First-principles data

1. Ca2LaSc in P4mm: HSE06 volume 37 Å³ per atom
2. BaFeRhP2 in I-4m2, +1% uniaxial strain along [001]: r2SCAN+rVV10 volume 19 Å³ per atom